DFT results

| formula | symmetry | system | method | remark | result |
|---|---|---|---|---|---|
| the gas-phase reaction ZnEt2 + H2O → ZnEt(OH) + C2H6 | - | - | ωB97M(2)//PBE0-D3(BJ) | not checked against measurements; the barrier from the reactants' complex may be much higher | activation enthalpy at 298 K (one step, from separated reactants) 77.1 kJ/mol |
| bare RuAl(110) | - | Sn atom (in Cl2Sn; bonded to 2 Cl, and to Ru of the surface) of reacted SnCl4 (split into Cl2Sn (on Ru) and 2 × Cl (on Al and Ru)), coverage 1.00 per nm² | r2SCAN+rVV10 | other products may be lower | shortest bond length Sn-Cl 2.36 Å; longest bond length Sn-Cl 2.52 Å; bond length Sn-Ru (to the surface) 2.50 Å; height above the adsorbate-free surface's top heavy atom 2.4 Å |
| amorphous oxide with a metal composition of In:Ga:Zn = 3:1:2 | - | O atom (bonded to 3 In at 2.03 to 2.12 Å), non-defective cell, melt-quench realization 3 | r²SCAN | such values missed their lab check; a learned potential made the glass | quadrupole coupling C_Q of ¹⁷O 6.14 MHz; field-gradient asymmetry η 0.55 |
| ferroelectric lithium metaniobate | - | W substituting for Nb | HSE06 | spin-orbit coupling matters here, and is left out; a less sure level; less sure for a partly filled d or f shell; a charge may not be stable; the host's gap is unsure | transition level above valence band (+1/0) 4.33 eV; transition level below conduction band (+1/0) 0.90 eV; transition level above valence band (0/-1) 4.51 eV; transition level below conduction band (0/-1) 0.72 eV |
| Ir-for-Cu substitution in amorphous Cu50Ta50 | - | averaged over sites | r²SCAN | not checked against measurements; a learned potential made the glass; only 2 sites gave a value | substitution energy (against bulk Ir and bulk Cu) -1.37 eV |
| a free-standing (100) film of 8 cation layers cut from anatase (I41/amd) TiO2 | - | 2×1 cell, with 7 HF taken up on each face per 72 Å² cell | LDA on r2SCAN+rVV10 geometries | not checked against measurements | surface energy (mean of both faces, relative to the crystal and free HF at 0 K) -1.26 J/m²; energy change from the bare film (per HF taken up, negative if favorable) -1.391 eV |
| CoO(CH2CHCH2) adsorbed on Co(0001) | - | - | optB88-vdW//rev-vdW-DF2 | the same calculation in rev-vdW-DF2 missed its lab check | formation energy (against Co(s), CH4(g), H2O(g) and H2(g)) 2.53 eV |
| decomposition of adsorbed MoN(CO)2 to adsorbed MoN(CO) and adsorbed CO on the Mo(110) surface | - | - | harmonic transition-state theory on RPBE//rev-vdW-DF2 | - | log10 of the forward rate constant in s⁻¹ (200 °C) 9.7; log10 of the forward rate constant in s⁻¹ (300 °C) 10.3; log10 of the forward rate constant in s⁻¹ (400 °C) 10.7; log10 of the backward rate constant in s⁻¹ (300 °C, per site at unit coverages) 10.3 |
| clean (110)-oriented NiAl surface | - | Cl atom (bonded to Al) of intact adsorbed AlCl3, coverage 1.08 × 10¹⁴ cm⁻² | r2SCAN+rVV10 | - | bond length Cl-Al 2.11 Å; height above the adsorbate-free surface's top heavy atom 3.5 Å |
| amorphous Al2O3 with 7.2 OH per nm² | - | Br atom (bonded to Si; Br-Si 2.21 Å; one of 2 alike) of intact adsorbed SiBr4, coverage 0.90 per nm² | HSE06 ΔSCF on r2SCAN+rVV10 geometries | its lab check passed, but had no case like this; one small patch, and a learned potential made the glass; the surface is metastable, as it has a lower form; at best metastable, as a reacted form is lower | core-level Br 3d5/2 binding energy (from the vacuum level of the adsorbate-free surface, calibrated to one measured line) 74.62 eV |
| single helium atom on a pristine suspended single-layer 1H-WSe2 membrane | - | - | transition-state theory on rev-vdW-DF2 on r2SCAN+rVV10 geometries | not checked against measurements; the top may be in a higher spin state; rough, by a factor of ten or more; no tunnelling | log10 of the rate of crossing the barrier through the sheet in s⁻¹ (per opening, from the gas at 1 bar, 25 °C) -77.7; log10 of the rate of crossing the barrier through the sheet in s⁻¹ (per opening, from the gas at 1 bar, 400 °C) -30.7 |
| bare NiSi(010), in the setting Pnma, whose b is the shortest axis | - | surface Si atom (bonded to H, 4 Ni and Si; 0.1 Å above the adsorbate-free surface's top heavy atom) beside reacted SiH3 (split into SiH2 (on Ni and Si) and H (on Si)), coverage 0.89 per nm² | RPBE ΔSCF on r2SCAN+rVV10 geometries | its lab check passed, but had no case like this; the thin slab distorts; the surface is metastable, as it has a lower form; other products may be lower | core-level Si 2p3/2 binding energy (from the Fermi level, calibrated to one measured line) 99.20 eV; core-level Si 2p3/2 binding-energy shift (relative to the substrate's own line) -0.48 eV |
| titanium trialuminide (TiAl3) | I4/mmm | Ge substituting for Al, most stable of the symmetry-inequivalent sites | optB86b-vdW on r2SCAN geometries | not checked against measurements | solution energy (against bulk Ge and bulk Al) -0.17 eV |
| clean (111) surface of iridium | - | RuO4 adsorbed, supercell area of 1.02 nm² | r2SCAN+rVV10 | a lower, reacted state exists | change in the cell's dipole moment on adsorption (positive if its positive end points outward) -0.26 e Å; change in work function on adsorption 0.46 eV; zero-point correction to the adsorption energy 0.01 eV; harmonic entropy of adsorption (250 °C, 1 bar) -180 J/(mol K) |
| elementary step Rh(cyclo[CCHCHCHCH])(ads) → Rh(ads) + cyclo[CCHCHCHCH](ads) on the Rh(211) surface | - | - | optB88-vdW//rev-vdW-DF2 | the same calculation in rev-vdW-DF2 missed its lab check | activation barrier from the adsorbed reactant 0.92 eV |
| H_i defect in amorphous In-Ga-Zn oxide, cation ratio In:Ga:Zn = 4:1:1 | - | averaged over sites, E_F = CBM, ½H2 reference | r²SCAN | a learned potential made the glass; not checked against measurements | formation energy (charge +1) -1.11 eV; formation energy (charge -1, counting only the hydride at -1) 1.44 eV |
| reaction Ru(Me-amd)* → Ru(CH3NC(CH3)NCH2)* + H* on Ru/Si-terminated CsCl-type RuSi(110) | - | Me-amd: N,N'-dimethylacetamidinate | rev-vdW-DF2 | this method missed its lab check | activation barrier from the adsorbed reactant 0.87 eV |
| Pca2_1 HfO2 (001) slab in vacuum (6 cation layers) | - | polar axis c, with 2 × (O added as a peroxide) on each face per 26 Å² cell, faces named by its polarization as cut | PBEsol on r2SCAN+rVV10 geometries | not checked against measurements; the film left that phase as it relaxed, and what it became depends on the search; rough, as the bare film leaves this phase | energy change from the bare film (per O added as a peroxide, taking up O2, negative if favorable) 0.215 eV |
| a-SiO2 (4.1 OH/nm²) | - | etch step (*O)Si(OH)3 + H2O(g) → *OH + Si(OH)4(g) (H2O breaking the last Si-O back bond, with a neighbouring group of the surface as the proton's relay; once the site has reacted with 2 H2O), at the Si atom initially coordinated to four O atoms at 1.62, 1.63, 1.63 and 1.63 Å, breaking the 1.63 Å bond, 1.45 nm² supercell | RPBE//r2SCAN+rVV10 | r2SCAN+rVV10 missed its lab check on barriers; one patch of a glass that a learned potential made; one site of one small amorphous model; the surface is metastable, as it has a lower form | activation barrier (from the adsorbed state) 1.79 eV; transition-state energy (relative to the separated reactants) 1.43 eV; reverse barrier (from the adsorbed products) 1.48 eV |
| diamond cubic Si | Fd-3m | interstitial Si, charge +2, Td symmetry | r²SCAN | - | mean distance from Si to 4 Si neighbours (for the defect's Si, 64-site cell, one k-point) 2.455 Å; net spin moment 0 μB |
| gas-phase protolysis CoCp2 + HCl → CoCpCl + CpH | - | - | PBE0-D3(BJ)//ωB97X-D3(BJ) | the same calculation in ωB97M-V missed its lab check on transition metals' reaction enthalpies | reaction enthalpy at 298 K -5.6 kJ/mol |
| interstitial H in amorphous In-Ga-Zn oxide (In:Ga:Zn = 2:1:3) | - | charge -1, as a hydroxyl whose O is bonded to Ga at 1.95 Å, In at 2.15 Å, with the next O 1.63 Å from H | r²SCAN | a learned potential made the glass; this method's wavenumbers just missed their lab check | harmonic O-H stretch wavenumber 2813 cm-1; O-H bond length 1.011 Å; Bader charge of H 0.62 e |
| pair of bare Mo(110) and, as its reference, amorphous SiO2 with 4.1 OH/nm² | - | initial uptake of MoCl5 after the inhibitor butylphosphonic acid (100 Pa; a layer with a one-molecule gap in each cell wherever it stays), partial pressure of the precursor: 10 Pa | transition-state theory on optB88-vdW//r2SCAN+rVV10 (no better than guessing on published processes) | r2SCAN+rVV10 missed its lab check on sticking probabilities; first steps on ideal surfaces, not a film's selectivity; one patch of a glass that a learned potential made; the slab has a lower form; this approach missed its lab check on selectivity | log10 of the uptake rate on Mo(110) over that on SiO2 (250 °C) 0.0 |
| a-GaZnO (Ga:Zn = 2:1) | - | Zn atom (neighbours O at 1.89, 1.95, 1.97 and 2.01 Å; nearest metal Zn at 3.01 Å; 4.72 Å from the defect) at an O vacancy holding one H (charge 0; as H on metal; the missing O was bonded to 3 Ga; nearest metals Ga at 1.7 Å, Ga at 1.9 Å, Ga at 2.2 Å, Zn at 3.1 Å and Ga at 3.1 Å) | r²SCAN | not checked against measurements; a learned potential made the glass; the isotropic part lacks core polarization; this form is never the stable one in HSE06 | isotropic ⁶⁷Zn hyperfine coupling 12.6 MHz; principal ⁶⁷Zn hyperfine value (smallest in size) 11.6 MHz; principal ⁶⁷Zn hyperfine value (middle in size) 11.7 MHz; principal ⁶⁷Zn hyperfine value (largest in size) 14.7 MHz |
| Ni(tmeda)Cl2 adsorbed on Ni(111) | - | tmeda: tetramethylethylenediamine | rev-vdW-DF2 | some starts fell apart, so it may be short-lived | zero-point energy change on adsorption -0.04 eV; net Bader charge on the adsorbate -0.22 e; work function change on adsorption (one adsorbate per 1.32 nm²) -1.85 eV; highest harmonic wavenumber of the adsorbate 3054 cm-1 |
| O-vacancy defect near the interface of an amorphous HfO2 film on amorphous InGaZn4O7 | - | layer: amorphous InGaZn4O7, distance from interface 1: 2.7 Å, bonded atoms: 1 Ga + 3 Zn | HSE06 | one site in one model; includes a wider rearrangement of the stack; not converged with the cell's size; a lower structure may be missing; this method missed its lab check | effective correlation energy U (charge +1) -1.42 eV |
| initially bare monoclinic ZrO2 (-111) surface at a HF coverage of 5.3 nm⁻² | - | removal of one surface atom as H2O(g), cell area 1.33 nm² | r2SCAN+rVV10 | not checked against measurements; a rebuilt layer, which a real surface needn't reach; an upper bound | removal energy (at the easiest site found, with any ligands taken from the surface) 1.32 eV |
| HfF4(100) with one added HfF4 unit | - | reaction HfBr* + 3 F* → HfF3Br(g) at the added Hf atom (originally bonded to 6 F), 1.52 nm² cell | rev-vdW-DF2//r2SCAN+rVV10 | not checked against measurements | desorption energy of the etch product 1.31 eV |
| near-interface dangling-bond defect on a Si atom bonded to three O atoms, in SiO2 on the polar (0001)/(000-1) surfaces of 4H-SiC | - | 4.6 Å into the amorphous SiO2 from interface 1, the Si face, (0001), of 4H-SiC against SiO2, total charge 0, reaction: Si-H + NH3 → Si-NH2 + H2 | r²SCAN | one path at one site in one model; an end point may not be fully relaxed; not checked against measurements | reverse barrier 2.37 eV |
| organosilica glass (SiCOH) with Si:CH3 = 3:1 (model composition Si30C10O55H30) | - | one N2 molecule, transition state with closest guest–host pair N···H at 2.46 Å, in one cell's bottleneck centred 1.83 Å from the nearest atom of the glass without the guest | r2SCAN+rVV10 | the glass is a bond-switching model | harmonic wavenumber of the guest with the glass held still (highest mode) 2500 cm-1; harmonic wavenumber of the guest with the glass held still (2nd highest mode) 220 cm-1; harmonic wavenumber of the guest with the glass held still (3rd highest mode) 180 cm-1; harmonic wavenumber of the guest with the glass held still (4th highest mode) 150 cm-1; harmonic wavenumber of the guest with the glass held still (5th highest mode) 100 cm-1 |
| a-Si:H (10% H, H12Si108 cell) | - | reaction Si-Si + H2O → Si-OH + H-Si of one molecule with one Si-Si bond, at one 2.43 Å bond picked for a low transition state and for a low product, with the attacked Si bonded to 4 Si, and the leaving Si to 4 Si at angles of 62°, 91° and 119° to the bond, in the product | r2SCAN+rVV10 | a learned potential made the glass | Bader charge of the attacked Si 0.57 e; Bader charge of the leaving Si 0.68 e; Bader charge of the molecule's O -1.48 e; Bader charge of the transferred H -0.62 e |
| reaction GeClI3(g) + e⁻ → GeClI2⁺(g) + I⁻(g) + e⁻ | - | - | B2GP-PLYP-D3(BJ)//ωB97X-D3(BJ) | not checked against measurements | thermochemical threshold energy at 0 K 7.26 eV |